A hydrogen–silver defect pair (H_i–Ag_Si) in diamond cubic Si (charge -1, spin 1/2, about Cs symmetry, nucleus: Si with 4 Si at 2.36 to 2.37 Å, 3.84 Å from the atom with the most spin, mean of 2 alike) was studied in r2SCAN on HSE06 geometries (remark: not fully relaxed), where its site spin magnetisation (Voronoi-cell integration) equals 0.034 electrons.